{"compound": "interstitial O near the interface of amorphous ZrO2 on amorphous Al2O3", "system": "4.9 Å into the amorphous Al2O3 from interface 1, bonded to 2 Al + 1 O at charge +2, bonded to 4 Al at charge -2", "method": "TASK", "remark": "one site in one model; shallow levels aren't counted; includes a wider rearrangement of the stack", "lowest-formation-energy charge state with the Fermi level at the valence band edge of amorphous ZrO2 [e]": 0.00, "stable charge state at the CBM of amorphous ZrO2 [e]": -2}